{"compound": "intermetallic AuAl₂", "space_group": "Fm-3m", "system": "vanadium on the Al site, Δμ_i ≤ 0 and vacancy E_f ≥ 0 as the only bounds on the rich limits, no limits from other compounds", "method": "optB86b-vdW on r2SCAN geometries", "remark": "not checked against measurements", "solution energy of V under Au-rich conditions, relative to bulk V [eV]": 0.98, "solution energy of V under Al-rich conditions, relative to bulk V [eV]": 1.64}
{"compound": "C_N near the interface of pseudomorphic Al₀.₂₅Ga₀.₇₅N on GaN(0001)", "system": "3.6 Å into the Al0.25Ga0.75N from interface 1, the Ga face, (0001), of GaN against Al0.25Ga0.75N", "method": "TASK", "remark": "one site in one model; shallow levels aren't counted", "charge state with minimum formation energy at the GaN VBM [e]": 0.00, "stable charge state for the Fermi level at the GaN conduction band minimum [e]": -1}
{"compound": "niobium silicide NbSi₂", "space_group": "P6₂22", "system": "H interstitial defect, most stable position, H coordination: 2 Si + 2 Nb", "method": "r2SCAN", "H Bader charge [e]": -0.60, "QTAIM atomic basin volume of H [Å³]": 4.2}
{"compound": "aqueous oxidation of the Ge-H bond of GeH(SiH₃)₂-H (a SiGe cluster model) by H₂O₂ with F⁻", "system": "3 more explicit waters, c(etchant) = 1 mol/L, etchant preassembled, oxidation in one step", "method": "ωB97M-V/SMD//B3LYP-D4", "remark": "this method missed its lab check", "ΔE_elec of the reactant complex vs. separated reactants [kJ/mol]": -21.2, "electronic energy of the product complex relative to the isolated reactants [kJ/mol]": -386.6}
{"compound": "SiF₃–OSiH₃ + H2O (aqueous Si–O cleavage, SiO₂ cluster model)", "system": "associative mechanism, in pure water, 2 extra water molecules treated explicitly", "method": "PBE0-D3(BJ)/SMD//B3LYP-D4", "remark": "this method missed its lab check; no saddle was found, so a constrained structure stands in for it", "G(TS1) − G(separated reactants) for Si–O formation at 25 °C [kJ/mol]": 24.3}
{"compound": "diffusion of the interstitial N along the (114)[1-10] symmetric tilt grain boundary in C11b MoSi2", "method": "PBEsol", "remark": "not checked against measurements", "energy change on moving the defect from bulk MoSi₂ to the boundary (negative if energetically favourable) [eV]": -2.23}
{"compound": "amorphous oxide with a metal composition of In:Ga:Zn = 3:2:1", "system": "O atom (bonded to 3 In and 1 Ga; 3.60 Å from the defect) at interstitial H (charge -1; as H on metal; nearest metals Ga at 1.6 Å, Ga at 2.9 Å, In at 3.0 Å, Zn at 3.5 Å and Ga at 3.5 Å)", "method": "r2SCAN", "remark": "such values missed their lab check; a learned potential made the glass; usually not the lowest form at this charge", "¹⁷O quadrupolar coupling constant C_Q [MHz]": -1.42, "electric-field-gradient (EFG) asymmetry η": 0.86}
{"compound": "bare Mo(110)", "system": "C atom (bonded to H, 2 C and Mo; one of 4 alike) of intact adsorbed Mo(C6H6)2, coverage 0.89 per nm²", "method": "r2SCAN ΔSCF on r2SCAN+rVV10 geometries", "remark": "not checked against measurements; partly dissociated, with a bond stretched by over 18%", "core-level C 1s binding-energy shift (relative to C bonded to H, 2 C and Mo in gaseous Mo(C6H6)2, after adding the adsorbate-free surface's work function) [eV]": -1.33, "initial-state part of the C 1s shift (relative to C bonded to H, 2 C and Mo in gaseous Mo(C6H6)2, after adding the adsorbate-free surface's work function) [eV]": 1.02, "final-state (screening) part of the C 1s shift (relative to C bonded to H, 2 C and Mo in gaseous Mo(C6H6)2, after adding the adsorbate-free surface's work function) [eV]": -2.35}
{"compound": "surface step H₂* → 2 H* over mixed Al/Sc-terminated Al₃Sc(111) carrying 6.0 I per nm²", "system": "1.16 nm² of surface per periodic cell", "method": "rev-vdW-DF2", "remark": "this method missed its lab check on clean surfaces' barriers; it binds differently on the clean surface", "ΔE_TS relative to the clean surface (gas-phase reference for both) [eV]": 0.19}
{"compound": "Ir(111), with a quarter layer of O in fcc hollows (2×2)", "system": "surface Ir atom (bonded to O and 9 Ir, and to C of the adsorbate; 1.0 Å below the adsorbate-free surface's top heavy atom) beside intact adsorbed CoCp(CO)2, coverage 0.98 per nm²", "method": "RPBE ΔSCF on r2SCAN+rVV10 geometries", "remark": "its lab check passed, but had no case like this; at best metastable, as a reacted form is lower; a bond of the surface opens", "Ir 4f7/2 core-level binding energy (CLBE, Fermi-level reference, aligned to one measured peak) [eV]": 61.05, "ΔBE(Ir 4f7/2) vs. the substrate peak [eV]": 0.24}
{"compound": "hydroxylated (0001) surface of hexagonal La₂O₃ with 10.0 OH groups per nm²", "system": "surface O atom (bonded to 5 La; 3.3 Å below the adsorbate-free surface's top heavy atom) beside reacted HCOOH (split into CHO2 (on La) and H (on O)), adsorbed at a surface density of 0.83 × 10¹⁴ per cm²", "method": "r2SCAN ΔSCF on r2SCAN+rVV10 geometries", "remark": "its lab check passed, but had no case like this; one of several forms of this termination; the surface is metastable, as it has a lower form; other products may be lower; a little less sure, as it converged slowly", "BE(O 1s) relative to E_vac of the surface prior to adsorption (single-line experimental calibration) [eV]": 531.81}
{"compound": "(110) NiF₂", "system": "reaction Ni* + F* + H2(g) → NiH* + HF(g) at a top Ni atom (originally bonded to 5 F), simulation cell with a 1.20 nm² cross-section parallel to the surface", "method": "RPBE//r2SCAN+rVV10", "remark": "not checked against measurements", "energy change on ligand uptake [eV]": 0.43}
{"compound": "gaseous WO(NMe2)2", "system": "name: bis(dimethylamido)oxotungsten", "method": "binary-encounter-Bethe (BEB) theory on G0W0 levels//ωB97X-D3(BJ)", "remark": "not checked against measurements", "maximum total ionisation cross section by electron impact [Å²]": 24.8, "E(σ_max) for electron-impact ionization [eV]": 72}
{"compound": "4H-SiC(000-1) terminated by one H per top-layer C atom, after adsorption of 4.1 H nm⁻²", "system": "removal of one surface atom as SiH4(g), simulation cell with a 0.98 nm² cross-section parallel to the surface", "method": "r2SCAN+rVV10", "remark": "not checked against measurements; a rebuilt layer, which a real surface needn't reach; an upper bound; on the hexagonally stacked one of this polytype's two terraces", "lowest-energy removal cost among the sites examined, any ligands taken off the surface [eV]": 5.90}
{"compound": "ZrSiO₄ in non-crystalline form", "system": "reaction Si-O + H2 → Si-H + H-O of one molecule with one Si-O bond, for one 1.61 Å Si–O bond chosen for a low-energy transition state, attacked Si bonded to 4 O, leaving O bonded to 1 Si and 1 Zr with a bond angle of 126°", "method": "PBE0-D3(BJ) on r2SCAN+rVV10 geometries", "remark": "not checked against measurements; a learned potential made the glass; the search is unsure in glasses with a metal", "energy of the molecular precursor state relative to the gas-phase molecule plus the empty glass [eV]": -0.06}
{"compound": "solid C3H12BN (SMILES [BH3-][NH2+]CCC)", "system": "molecular crystal, space group P21/c, 4 formula units per primitive cell", "method": "r2SCAN+rVV10//rev-vdW-DF2", "remark": "the same calculation in rev-vdW-DF2 missed its lab check on differences between like compounds; melting and decomposition are ignored", "log10 VP (Pa, 25 °C)": -1.7, "log10 VP (Pa, 75 °C)": 0.6, "log10 VP (Pa, 125 °C)": 2.3, "log10 VP (Pa, 175 °C)": 3.7, "sublimation point at 1 Torr [K]": 391}
{"compound": "gaseous In(vinyl)3", "system": "name: trivinylindium", "method": "binary-encounter-Bethe (BEB) theory on Hartree-Fock orbitals with an ωB97M-V threshold", "remark": "not checked against measurements", "total electron-impact ionization cross section at 10 eV [Å²]": 0.228}
{"compound": "gas-phase dissociative ionization e⁻ + MgCp(vinyl) → Mg(vinyl) + Cp⁺ + 2 e⁻", "method": "CCSD(T)//ωB97X-D3(BJ)", "remark": "not checked against measurements", "thermodynamic energy threshold E_thr at 0 K [eV]": 12.13}
{"compound": "C", "space_group": "Fd-3m", "system": "Pt substitutional, charge -1, spin 3/2, about Td symmetry, nucleus: C with 4 C at 1.54 Å, 4.62 Å from the atom with the most spin, mean of 4 alike", "method": "HSE06", "¹³C Fermi contact term a [MHz]": 2.25, "dipolar part of the ¹³C hyperfine interaction, (A∥ − A_iso)/2 [MHz]": 0.13, "N↑ − N↓ in the atom's Voronoi cell [electrons]": 0.002, "atomic s spin population ρ_s (PAW sphere) [electrons]": 0.001, "PAW-sphere p spin population of the atom [electrons]": 0.001}
{"compound": "B/P co-doped amorphous silica (3 B and 2 P per 14 Si, Si₂₈B₆P₄O₇₅ supercell)", "system": "reaction B-O + HBr → B-Br + H-O of one molecule with one B-O bond, one 1.37 Å B–O bond chosen for a low transition state, attacked B bonded to 3 O, leaving O bonded to 1 B and 1 Si at 118° to the bond, at the transition state", "method": "r2SCAN+rVV10", "remark": "the glass is a bond-switching model; the attacked bond doesn't fully break", "net charge on the attacked B by Bader partitioning [e]": 2.33, "atoms-in-molecules (AIM) net charge of the leaving oxygen [e]": -1.54, "atoms-in-molecules (AIM) net charge of the molecule's bromine [e]": -0.61, "Bader charge on the transferred H atom [e]": 0.62}
{"compound": "H elimination from adsorbed cyclo[CH₂CH₂CH₂CHCH] to cyclo[CH₂CH₂CHCHCH]* and H* on the C54-TiSi₂(131) surface terminated by both Si and Ti (axes a < b < c)", "method": "rev-vdW-DF2", "d_TS(C-H), breaking bond [Å]": 1.59, "imaginary frequency of the transition state (magnitude, rigid slab) [cm-1]": 854, "Q_ads^TS (Bader, net) [e]": -1.06, "zero-point energy correction to the forward activation energy [eV]": -0.16}
{"compound": "C_O near the a-Al₂O₃/a-InGa₃Zn₂O₈ interface", "system": "in the amorphous InGa₃Zn₂O₈, 1.0 Å away from interface 1", "method": "TASK", "remark": "one site in one model; the glass itself may hold the carrier; includes a wider rearrangement of the stack; the same calculation in HSE06 missed its lab check", "ε(0/-2) − E_VBM, a-InGa₃Zn₂O₈ [eV]": 2.05}
{"compound": "amorphous In-Ga oxide (In:Ga = 1:1)", "system": "O atom (of a hydroxyl; neighbours Ga at 1.92 Å (which has 4 O), In at 2.14 Å (5 O); H at 1.007 Å; 1.01 Å from the defect) at interstitial H (charge -1; as a hydroxyl; nearest metals Ga at 2.3 Å, Ga at 2.5 Å, In at 2.5 Å, In at 3.2 Å and In at 3.2 Å)", "method": "r2SCAN", "remark": "not checked against measurements; a learned potential made the glass; metals trap two of the electrons, and in HSE06 such forms are almost never as stable as charge +1; includes a lasting rearrangement of the glass; without the cell's charged background, about 0.2 eV higher per unit of positive charge; with the core hole its sign may differ", "initial-state ΔBE(O 1s) vs. the O mean in the defect-free film [eV]": 0.21, "initial-state O 1s core-level binding energy shift relative to the same atom in the defect-free structure [eV]": 0.66}
{"compound": "amorphous oxide with a metal composition of In:Ga:Zn = 2:1:3", "system": "In atom (bonded to 6 O; 2.52 Å from the defect) at interstitial H (charge -1; as a hydroxyl; nearest metals Zn at 2.5 Å, In at 2.5 Å, Zn at 2.5 Å, Zn at 2.6 Å and In at 2.7 Å)", "method": "r2SCAN", "remark": "such values missed their lab check, which had only other elements; a learned potential made the glass; it may ionize in a larger cell; metals trap two of the electrons, and in HSE06 such forms are almost never as stable as charge +1", "¹¹⁵In NQCC (C_Q) [MHz]": 116, "electric-field-gradient (EFG) asymmetry η": 0.27}